DFT results

compound  space group  case  theory  Mn⁴⁺ ²E line position calculated with r²SCAN+U [eV]
LaZrTaO6  P312  ion: Mn4+  r2SCAN+U, scaled to measurement  1.87
KSr5TaO8  Immm  -  r2SCAN+U, scaled to measurement  1.90
MgScAlO4  P2/m  ion: Mn4+  r2SCAN+U, scaled to measurement  1.93